* α-cristobalite SiO2(101) with 4.9 single silanols per nm², band of the Si-O stretch of OH bonded to Si and Zr (one mode per cell) at the reacting site before the step Zr-O-H* + Hf(NMe2)4 → Zr-O-Hf(NMe2)3* + HNMe2 (earlier: ZrCl4 binds at O-H and loses Cl as HCl, then H2O replaces the grafted group's Cl with OH, releasing HCl (three times)), 1.6 nm² cell: rev-vdW-DF2 (remark: not checked against measurements) infrared intensity (per cell, field normal to the surface) 29 km/mol
* H/Si(001)-(2×1) (fully covered apart from the reacting sites), band of the antisymmetric Si-C stretch of C bonded to four Si (mixed with the rock of SiH3 bonded to C; the lower in wavenumber of 2 such; 2 modes per cell) at the reacting site after the step Si2H6(g) → SiH3* + SiH3* (at the two atoms of one dimer (bare Si and bare C)), in-plane cell area of 2.4 nm²: DFT (PBEsol) (remark: not checked against measurements; the product may have lower forms; less sure, as it couples to atoms that were held; rough, from few k-points) infrared intensity (per cell, summed over both in-plane directions) 310 km/mol
* amorphous InGaZnO₄ with a surface OH density of 6.9 nm⁻², band of the antisymmetric Si-O stretch of O bonded to Ga and Si (mixed with the Ga-O stretch of O bonded to Ga and Si; one mode per cell) at the reacting site after the step O-H* + O-SiH2(NEt2)* → (O)2SiH2* + HNEt2 (earlier: SiH2(NEt2)2 binds at O-H and loses NEt2 as HNEt2), in-plane cell area of 1.2 nm²: DFT (PBEsol) (remark: not checked against measurements; one small patch, and a learned potential made the glass; the product may have lower forms) infrared intensity (per cell, field normal to the surface) 3.6 km/mol
* bare Ru(0001), band of the symmetric C-H stretch of CH2 bonded to C and Ru (one mode per cell) at the reacting site after the step Pt(MeCp)Me3 → C9H15Pt* + H* (Pt(MeCp)Me3 dissociates at a C-H bond of the ring's methyl), 1.0 nm² cell: rev-vdW-DF2 (remark: not checked against measurements; the product may have lower forms) infrared intensity (per cell, field normal to the surface) 0.8 km/mol